Computed values

Crystal, Symmetry, Theory, Result
B4LuMn, "Cmmm, orthorhombic", r2SCAN meta-GGA, volume 9.2 Å³/atom
FeO2Zn, "Pna21, orthorhombic", a study of an altermagnet's splitting in HSE06 (with PBE+U's k-mesh correction), mean altermagnetic splitting in HSE06 0.009 eV